Computed values

Rb$_2$KMg$_2$F$_7$ [I4/mmm, tetragonal] / r2SCAN shifted to the HSE06 gap / onset of direct absorption at 1 per μm 9.03 eV / theoretical onset above band gap 0.20 eV / onset of direct absorption at 10 per μm 10.37 eV / direct absorption at 589 nm 0.00 per μm / efficiency of an ideal solar cell 0.5 μm thick by direct absorption 0.0 %
Na$_4$InRh$_3$O$_8$ [R$\bar{3}$m, rhombohedral] / r2SCAN shifted to the HSE06 gap / onset of direct absorption at 1 per μm 3.44 eV / theoretical onset above band gap 0.26 eV / onset of direct absorption at 10 per μm 3.67 eV / direct absorption at 589 nm 0.00 per μm / efficiency of an ideal solar cell 0.5 μm thick by direct absorption 1.5 %
AmO$_2$(IO$_3$)$_2$ [P2$_1$/c, monoclinic] / r2SCAN+rVV10 shifted to the HSE06 gap / onset of direct absorption at 1 per μm 3.06 eV / theoretical onset above band gap 0.10 eV / onset of direct absorption at 10 per μm 3.54 eV / direct absorption at 589 nm 0.00 per μm / efficiency of an ideal solar cell 0.5 μm thick by direct absorption 4.0 %
Fe(NH$_3$)$_2$PO$_4$ [Pnma, orthorhombic] / r2SCAN+U shifted to the HSE06 gap / onset of direct absorption at 1 per μm 4.10 eV / theoretical onset above band gap 0.02 eV / onset of direct absorption at 10 per μm 4.16 eV / direct absorption at 589 nm 0.00 per μm / efficiency of an ideal solar cell 0.5 μm thick by direct absorption 0.0 %
La$_2$MgNiO$_6$ [C2/m, monoclinic] / r2SCAN+U shifted to the HSE06 gap / onset of direct absorption at 1 per μm 3.06 eV / theoretical onset above band gap 0.39 eV / onset of direct absorption at 10 per μm 3.41 eV / direct absorption at 589 nm 0.00 per μm / efficiency of an ideal solar cell 0.5 μm thick by direct absorption 3.4 %
C10H10N4O4S2 [P21/c] / r2SCAN+rVV10 shifted to the HSE06 gap / onset of direct absorption at 1 per μm 3.48 eV / theoretical onset above band gap 0.12 eV / onset of direct absorption at 10 per μm 3.64 eV / direct absorption at 589 nm 0.00 per μm / efficiency of an ideal solar cell 0.5 μm thick by direct absorption 1.3 %
BaV2O6 [C2/m] / r2SCAN shifted to the HSE06 gap / onset of direct absorption at 1 per μm 4.55 eV / theoretical onset above band gap 0.02 eV / onset of direct absorption at 10 per μm 4.57 eV / direct absorption at 589 nm 0.00 per μm / efficiency of an ideal solar cell 0.5 μm thick by direct absorption 0.0 %
Cs3OCl [Pnma] / r2SCAN+rVV10 shifted to the HSE06 gap / onset of direct absorption at 1 per μm 3.47 eV / theoretical onset above band gap 0.40 eV / onset of direct absorption at 10 per μm 4.21 eV / direct absorption at 589 nm 0.00 per μm / efficiency of an ideal solar cell 0.5 μm thick by direct absorption 1.3 %
Ra2NiTe3O12 [R-3m] / r2SCAN+U shifted to the HSE06 gap / onset of direct absorption at 1 per μm 3.64 eV / theoretical onset above band gap 0.82 eV / onset of direct absorption at 10 per μm 4.48 eV / direct absorption at 589 nm 0.00 per μm / efficiency of an ideal solar cell 0.5 μm thick by direct absorption 1.4 %
KSb$_4$F$_{13}$ [I$\bar{4}$, tetragonal] / r2SCAN shifted to the HSE06 gap / onset of direct absorption at 1 per μm 6.35 eV / theoretical onset above band gap 0.23 eV / onset of direct absorption at 10 per μm 6.56 eV / direct absorption at 589 nm 0.00 per μm / efficiency of an ideal solar cell 0.5 μm thick by direct absorption 0.0 %
Fe$_2$Cl$_3$F [C2/m, monoclinic] / r2SCAN+U+rVV10 shifted to the HSE06 gap / onset of direct absorption at 1 per μm 3.71 eV / theoretical onset above band gap 0.05 eV / onset of direct absorption at 10 per μm 5.93 eV / direct absorption at 589 nm 0.00 per μm / efficiency of an ideal solar cell 0.5 μm thick by direct absorption 0.3 %
C$_{10}$H$_{18}$O$_6$ [P2$_1$/c, monoclinic] / r2SCAN+rVV10 shifted to the HSE06 gap / onset of direct absorption at 1 per μm 7.13 eV / theoretical onset above band gap 0.40 eV / onset of direct absorption at 10 per μm 8.25 eV / direct absorption at 589 nm 0.00 per μm / efficiency of an ideal solar cell 0.5 μm thick by direct absorption 0.0 %
C$_{18}$H$_{10}$N$_4$O$_4$Zn [P$\bar{1}$, triclinic] / r2SCAN+rVV10 shifted to the HSE06 gap / onset of direct absorption at 1 per μm 3.99 eV / theoretical onset above band gap 0.32 eV / onset of direct absorption at 10 per μm 4.38 eV / direct absorption at 589 nm 0.00 per μm / efficiency of an ideal solar cell 0.5 μm thick by direct absorption 0.1 %
CsB$_3$O$_3$F$_2$(OH)$_2$ [P2$_1$/c, monoclinic] / r2SCAN shifted to the HSE06 gap / onset of direct absorption at 1 per μm 8.64 eV / theoretical onset above band gap 0.66 eV / onset of direct absorption at 10 per μm 9.64 eV / direct absorption at 589 nm 0.00 per μm / efficiency of an ideal solar cell 0.5 μm thick by direct absorption 0.0 %
Fr$_2$Mg$_3$F$_8$ [C2/m, monoclinic] / r2SCAN shifted to the HSE06 gap with spin–orbit coupling / onset of direct absorption at 1 per μm 7.28 eV / theoretical onset above band gap 0.13 eV / onset of direct absorption at 10 per μm 8.81 eV / direct absorption at 589 nm 0.00 per μm / efficiency of an ideal solar cell 0.5 μm thick by direct absorption 0.0 %
Mg$_2$SBr$_2$ [P$\bar{3}$m1, trigonal] / r2SCAN+rVV10 shifted to the HSE06 gap / onset of direct absorption at 1 per μm 5.25 eV / theoretical onset above band gap 0.30 eV / onset of direct absorption at 10 per μm 5.59 eV / direct absorption at 589 nm 0.00 per μm / efficiency of an ideal solar cell 0.5 μm thick by direct absorption 0.0 %
Na$_2$AgCaF$_6$ [P1, triclinic] / r2SCAN shifted to the HSE06 gap / onset of direct absorption at 1 per μm 2.95 eV / theoretical onset above band gap 0.07 eV / onset of direct absorption at 10 per μm 5.33 eV / direct absorption at 589 nm 0.00 per μm / efficiency of an ideal solar cell 0.5 μm thick by direct absorption 1.5 %
VI$_2$·2H$_2$O [P$\bar{1}$, triclinic] / r2SCAN+U+rVV10 shifted to the HSE06 gap / onset of direct absorption at 1 per μm 4.08 eV / theoretical onset above band gap 0.40 eV / onset of direct absorption at 10 per μm 5.41 eV / direct absorption at 589 nm 0.00 per μm / efficiency of an ideal solar cell 0.5 μm thick by direct absorption 0.0 %
stibivanite-2O (VSb$_2$O$_5$) / r2SCAN+U shifted to the HSE06 gap / onset of direct absorption at 1 per μm 3.73 eV / theoretical onset above band gap 0.11 eV / onset of direct absorption at 10 per μm 4.78 eV / direct absorption at 589 nm 0.00 per μm / efficiency of an ideal solar cell 0.5 μm thick by direct absorption 0.5 %
KAsF6 [R-3] / r2SCAN shifted to the HSE06 gap / onset of direct absorption at 1 per μm 8.66 eV / theoretical onset above band gap 0.50 eV / onset of direct absorption at 10 per μm 9.03 eV / direct absorption at 589 nm 0.00 per μm / efficiency of an ideal solar cell 0.5 μm thick by direct absorption 0.0 %
Ba$_6$Ti$_2$Nb$_{10}$Si$_8$O$_{51}$ [P1, triclinic] / r2SCAN shifted to the HSE06 gap / onset of direct absorption at 1 per μm 4.60 eV / theoretical onset above band gap 0.28 eV / onset of direct absorption at 10 per μm 5.12 eV / direct absorption at 589 nm 0.00 per μm / efficiency of an ideal solar cell 0.5 μm thick by direct absorption 0.0 %
Li3FeAl2O6 [C2/m] / r2SCAN+U shifted to the HSE06 gap / onset of direct absorption at 1 per μm 3.97 eV / theoretical onset above band gap 0.18 eV / onset of direct absorption at 10 per μm 4.80 eV / direct absorption at 589 nm 0.00 per μm / efficiency of an ideal solar cell 0.5 μm thick by direct absorption 0.1 %
Sr5PbTe6 [C2/m] / r2SCAN+rVV10 shifted to the HSE06 gap / onset of direct absorption at 1 per μm 3.25 eV / theoretical onset above band gap 0.52 eV / onset of direct absorption at 10 per μm 3.58 eV / direct absorption at 589 nm 0.00 per μm / efficiency of an ideal solar cell 0.5 μm thick by direct absorption 2.1 %
KSrPS4 [Pnma] / r2SCAN+rVV10 shifted to the HSE06 gap / onset of direct absorption at 1 per μm 4.16 eV / theoretical onset above band gap 0.43 eV / onset of direct absorption at 10 per μm 4.61 eV / direct absorption at 589 nm 0.00 per μm / efficiency of an ideal solar cell 0.5 μm thick by direct absorption 0.1 %
MgBeH$_4$ [I4$_1$/amd, tetragonal] / r2SCAN shifted to the HSE06 gap / onset of direct absorption at 1 per μm 5.79 eV / theoretical onset above band gap 0.72 eV / onset of direct absorption at 10 per μm 6.16 eV / direct absorption at 589 nm 0.00 per μm / efficiency of an ideal solar cell 0.5 μm thick by direct absorption 0.0 %
YOI [P4/nmm] / r2SCAN+rVV10 shifted to the HSE06 gap / onset of direct absorption at 1 per μm 5.19 eV / theoretical onset above band gap 0.76 eV / onset of direct absorption at 10 per μm 5.29 eV / direct absorption at 589 nm 0.00 per μm / efficiency of an ideal solar cell 0.5 μm thick by direct absorption 0.0 %
SmHIBr [R3m, rhombohedral] / r2SCAN+rVV10 shifted to the HSE06 gap (remark: 4f levels left out) / onset of direct absorption at 1 per μm 4.28 eV / theoretical onset above band gap 0.21 eV / onset of direct absorption at 10 per μm 4.34 eV / direct absorption at 589 nm 0.00 per μm / efficiency of an ideal solar cell 0.5 μm thick by direct absorption 0.0 %
Rb$_2$VO(P$_2$O$_7$) [Pnma, orthorhombic] / r2SCAN+U shifted to the HSE06 gap / onset of direct absorption at 1 per μm 4.58 eV / theoretical onset above band gap 0.13 eV / onset of direct absorption at 10 per μm 6.92 eV / direct absorption at 589 nm 0.00 per μm / efficiency of an ideal solar cell 0.5 μm thick by direct absorption 0.0 %
NaBe2GaCl6 [C2/c] / r2SCAN shifted to the HSE06 gap / onset of direct absorption at 1 per μm 5.36 eV / theoretical onset above band gap 0.04 eV / onset of direct absorption at 10 per μm 5.44 eV / direct absorption at 589 nm 0.00 per μm / efficiency of an ideal solar cell 0.5 μm thick by direct absorption 0.0 %
eriochalcite (CuCl$_2$·2H$_2$O) / r2SCAN+rVV10 shifted to the HSE06 gap / onset of direct absorption at 1 per μm 3.74 eV / theoretical onset above band gap 0.08 eV / onset of direct absorption at 10 per μm 3.95 eV / direct absorption at 589 nm 0.00 per μm / efficiency of an ideal solar cell 0.5 μm thick by direct absorption 0.5 %
Na$_3$NdAc$_2$Se$_6$ [C2/m, monoclinic] / r2SCAN+rVV10 shifted to the HSE06 gap (remark: 4f levels left out) / onset of direct absorption at 1 per μm 3.38 eV / theoretical onset above band gap 0.53 eV / onset of direct absorption at 10 per μm 3.48 eV / direct absorption at 589 nm 0.00 per μm / efficiency of an ideal solar cell 0.5 μm thick by direct absorption 1.9 %
Cs$_2$(H$_3$PO$_4$)(SeO$_4$) [P2$_1$/c, monoclinic] / r2SCAN shifted to the HSE06 gap / onset of direct absorption at 1 per μm 7.18 eV / theoretical onset above band gap 0.68 eV / onset of direct absorption at 10 per μm 7.67 eV / direct absorption at 589 nm 0.00 per μm / efficiency of an ideal solar cell 0.5 μm thick by direct absorption 0.0 %